Relaxed structures from a DFT study of the reaction N-H* + AlCl3 → N-AlCl2* + HCl (first ligand exchange) on TiN(111), with a full layer of NH in the places of the next N

They can include metastable forms and reference structures, such as a clean host or a free molecule. Learned potentials proposed many of the starting structures, and made any amorphous part.

A slab (AlCl2H11N48O12Ti48), relaxed in r2SCAN+rVV10 with the first 48 atoms held:
122
Lattice="10.3475 0 0 -5.1737 8.9612 0 0 0 25" pbc="T T F"
O 1.725 0 6
O 6.898 0 6
O -0.862 1.494 6
O 4.312 1.494 6
O 1.725 2.987 6
O 6.898 2.987 6
O -0.862 4.481 6
O 4.312 4.481 6
O -3.449 5.974 6
O 1.725 5.974 6
O -0.862 7.468 6
O 4.312 7.468 6
Ti 3.449 0 6.95
Ti 8.623 0 6.95
Ti 0.862 1.494 6.95
Ti 6.036 1.494 6.95
Ti -1.725 2.987 6.95
Ti 3.449 2.987 6.95
Ti 0.862 4.481 6.95
Ti 6.036 4.481 6.95
Ti -1.725 5.974 6.95
Ti 3.449 5.974 6.95
Ti -4.312 7.468 6.95
Ti 0.862 7.468 6.95
N 0 0 8.17
N 5.174 0 8.17
N 2.587 1.494 8.17
N 7.761 1.494 8.17
N 0 2.987 8.17
N 5.174 2.987 8.17
N -2.587 4.481 8.17
N 2.587 4.481 8.17
N 0 5.974 8.17
N 5.174 5.974 8.17
N -2.587 7.468 8.17
N 2.587 7.468 8.17
Ti 1.725 0 9.389
Ti 6.898 0 9.389
Ti -0.862 1.494 9.389
Ti 4.312 1.494 9.389
Ti 1.725 2.987 9.389
Ti 6.898 2.987 9.389
Ti -0.862 4.481 9.389
Ti 4.312 4.481 9.389
Ti -3.449 5.974 9.389
Ti 1.725 5.974 9.389
Ti -0.862 7.468 9.389
Ti 4.312 7.468 9.389
N 3.454 0.003 10.609
N 8.616 -0.001 10.614
N 0.857 1.492 10.602
N 6.036 1.496 10.614
N 3.451 2.99 10.609
N 8.623 2.985 10.616
N 0.863 4.481 10.612
N 6.045 4.48 10.612
N -1.718 5.973 10.608
N 3.449 5.974 10.609
N -4.311 7.466 10.609
N 0.86 7.472 10.615
Ti 5.178 0.011 11.848
Ti 10.339 0.001 11.822
Ti 2.574 1.495 11.82
Ti 7.752 1.49 11.842
Ti 0.009 2.98 11.837
Ti 5.179 2.993 11.836
Ti -2.569 4.487 11.839
Ti 2.585 4.493 11.828
Ti 0.006 5.976 11.843
Ti 5.167 5.972 11.83
Ti -2.577 7.464 11.812
Ti 2.587 7.454 11.836
N 4.318 1.493 13.046
N 1.724 2.988 13.038
N 4.305 4.489 13.047
N -3.445 5.966 13.039
N 4.301 7.469 13.045
N -3.45 8.958 13.029
N 6.889 0.013 13.069
N 9.48 1.493 13.053
N 6.893 2.983 13.066
N -0.847 4.478 13.06
N 1.733 5.975 13.067
N -0.859 7.464 13.053
Ti 3.437 2.944 14.21
Ti 0.842 4.471 14.25
Ti -4.304 7.467 14.244
Ti 8.619 0.004 14.293
Ti 0.853 1.488 14.282
Ti -1.721 2.996 14.297
Ti 6.032 4.467 14.296
Ti -1.715 5.978 14.299
Ti 3.461 5.984 14.298
Ti 0.872 7.471 14.3
Ti -1.73 8.955 14.275
Ti 6.003 1.551 14.394
N 2.568 1.468 15.296
N 5.195 5.99 15.31
N -2.589 7.466 15.343
N -5.17 8.955 15.34
N 5.162 0 15.363
N 7.764 1.499 15.368
N 0.015 2.986 15.358
N 5.138 3.016 15.393
N -2.583 4.493 15.355
N 0.02 5.964 15.364
N 2.594 7.466 15.367
N 2.75 4.453 15.585
H 1.973 4.577 16.241
H 2.578 1.483 16.316
H 5.269 6.123 16.318
H 5.105 0.021 16.378
H 7.772 1.509 16.383
H 0.02 2.946 16.373
H 7.689 4.495 16.368
H -0.046 5.979 16.377
H 2.619 7.439 16.382
H -2.626 7.487 16.358
H -5.139 8.934 16.355
Al 4.137 3.776 16.76
Cl 3.243 2.378 18.178
Cl 5.05 5.113 18.213
